[HSE03] Cd₂HgS₂Te(112̄0) surface [P3m1, No. 156], 8.6 Å slab: computed lowest direct bandgap = 1.734 eV
[DFT-PBE] ZnMn₂Se₄ [I4₁/amd, No. 141]: lattice constant a = 7.557 Å, cell length c = 10.69 Å